OFR2 run on CdNZr2 [No. 63] finished: formation energy per atom = -1.1 eV atom⁻¹
r2SCAN run on HgS2SeTeZn3 [No. 25] finished: formation energy per atom = -0.7 eV atom⁻¹
PET-OMat-S (machine-learned potential) run on CaCu5 [No. 216] finished: formation energy per atom = -0.1 eV atom⁻¹
HSE06 run on AlAsGa4P4 [No. 44] (remark: doubtful: it includes the strain energy of another functional's geometry) finished: formation energy per atom = -0.5 eV atom⁻¹
LDA run on Al4N3Sb [No. 6] finished: formation energy per atom = -1.0 eV atom⁻¹
HSE06 run on Ti2InO [P63/mmc] finished: formation energy per atom = -1.3 eV atom⁻¹
r²SCAN+rVV10 run on As2HfNiSr [No. 119] finished: formation energy per atom = -1.0 eV atom⁻¹
LDA run on KO2Tl [No. 194] finished: formation energy per atom = -1.3 eV atom⁻¹
PBEsol run on Al4In2N3P3 [No. 156] finished: formation energy per atom = -0.4 eV atom⁻¹
r²SCAN-L run on Ge2Mg3PtZn3 [No. 189] finished: formation energy per atom = -0.3 eV atom⁻¹
r²SCAN+rVV10+SOC run on Se5SnTeZr2 [No. 8] finished: formation energy per atom = -1.1 eV atom⁻¹
PBEsol run on In2Mg6Ru [No. 189] finished: formation energy per atom = -0.1 eV atom⁻¹
r2SCAN run on Br6Na2PTl [No. 148] finished: formation energy per atom = -1.1 eV atom⁻¹
HSE06 run on AgInNa2Se2 [No. 187] finished: formation energy per atom = -0.5 eV atom⁻¹
GAM run on NaScH4 [Cmcm] finished: formation energy per atom = 0.0 eV atom⁻¹
r²SCAN+rVV10 run on Al2Co4GaSn [No. 47] finished: formation energy per atom = -0.2 eV atom⁻¹
SOGGA run on Ge2In2S5 [No. 164] (remark: doubtful: it includes the strain energy of another functional's geometry) finished: formation energy per atom = -0.4 eV atom⁻¹
r²SCAN+D3(BJ)-ATM run on K3AuC4N4 [R3c] finished: formation energy per atom = -0.3 eV atom⁻¹
r2SCAN run on CuHfPd2 [No. 139] finished: formation energy per atom = -0.6 eV atom⁻¹
PET-MAD-S 1.6 (machine-learned potential) run on Hg2Mg3S6Zn [No. 156] finished: formation energy per atom = -1.1 eV atom⁻¹
MS-PBEl run on BaRh2Zn [No. 166] finished: formation energy per atom = -0.3 eV atom⁻¹
r²SCAN+rVV10 run on ZrTi2S5Se [Cm] finished: formation energy per atom = -1.6 eV atom⁻¹
LDA run on Ca2GePd3 [No. 166] finished: formation energy per atom = -0.8 eV atom⁻¹
PBEsol run on AsB4Bi3 [No. 121] finished: formation energy per atom = 0.6 eV atom⁻¹
PBEsol run on CaCdS4Zn2 [No. 38] finished: formation energy per atom = -1.0 eV atom⁻¹
PBEsol run on BHf2Se MAX phase finished: formation energy per atom = -1.1 eV atom⁻¹
r2SCAN run on BaGeP2S8 [No. 12] finished: formation energy per atom = -0.6 eV atom⁻¹
vdW-DF-cx run on AuH2K [No. 71] finished: formation energy per atom = -0.1 eV atom⁻¹
PBEsol+D3(BJ) run on La2O6PbSn [No. 148] finished: formation energy per atom = -2.5 eV atom⁻¹
r2SCAN run on Sc2Se [P-3m1] finished: formation energy per atom = -1.2 eV atom⁻¹
SCAN run on B2CaCo3 [No. 191] (remark: doubtful: it includes the strain energy of another functional's geometry) finished: formation energy per atom = -0.3 eV atom⁻¹
rVV10 run on NiSnSeS2 [C2/m] finished: formation energy per atom = -0.3 eV atom⁻¹